{"formula": "Cu5Pt", "sg": "C2/m", "xc": "MACE-MPA-0 (machine-learned potential)", "VRH shear modulus G [GPa]": 53.17, "VRH Young's modulus [GPa]": 142.3, "ν_H": 0.338, "polycrystalline longitudinal sound velocity [km s⁻¹]": 4.423, "v_t (polycrystal) [km s⁻¹]": 2.186, "θ_D from the mean sound velocity [K]": 312.7}